[G0W0@ωB97X-D3(BJ)//ωB97X-D3(BJ)] gaseous AsCl2(NHMe), name: dichloro(methylamino)arsine: ionisation energy of occupied level 1, counted from the highest, degenerate levels grouped = 10.1 eV, ionisation energy of occupied level 2, counted from the highest, degenerate levels grouped = 10.4 eV, ionisation energy of occupied level 3, counted from the highest, degenerate levels grouped = 11.2 eV, ionisation energy of occupied level 4, counted from the highest, degenerate levels grouped = 11.7 eV, ionisation energy of occupied level 5, counted from the highest, degenerate levels grouped = 12.0 eV, ionisation energy of occupied level 6, counted from the highest, degenerate levels grouped = 12.8 eV